Computed values

According to r2SCAN, a Se substitutional on N (site 1 of 4) in Hf3N2O3 (Cm) (site fraction 1/8) has a lattice parameter along the a axis of 10.48 Å, a unit cell dimension b of 4.039 Å, a unit-cell edge length c of 10.47 Å and a relative change in mean atomic volume of 0.619 %. According to rMS-RPBEl, a Ga substitutional on Ti in titanium disilicide (P3212) (site fraction 1/9) (remark: doubtful: it includes the strain energy of another functional's geometry) has a substitution energy E_sub of 3.30 eV. At the r²SCAN+SOC level, Ir substituting for Ru in W2RuNi (P4/mmm) (1 in 8) shows a substitution energy E_sub of -0.61 eV. According to r2SCAN, Ca2CoMoO6 (I4/m) has a DOS within ~0.4 eV of E_F of 0.181 states/eV per atom and a maximum site-projected spin moment of 2.673 μ_B. At the PET-OMAD-S (machine-learned potential) level, W3SiO8 (Immm) shows a bulk modulus of 288 GPa. According to r2SCAN, a thin film exposing the (110) face of Hf5In3 (slab thickness ca. 11 Å, Miller indices {100} in the underlying cubic lattice, Mg substitution at the outermost In positions) has a work function of 3.89 eV. At the PBEsol level, YInCu2Sn2S6 (C2) shows a formation energy of -0.76 eV atom⁻¹. At the HSE06 level, the (010) surface of Pb3TeO4I2 (Amm2) (8.6 Å film) shows an ionization potential (IP) of 6.50 eV.